Computed values

Crystal; Symmetry; System; Functional; Result
Ti4Mo3; C2/m; -1.5% biaxial strain in the (100) plane; EAM (force field); average volume per atom 16.4 Å³/atom
C₉H₁₀As₂; P2₁; -; LDA; calculated minimum direct energy gap 3.188 eV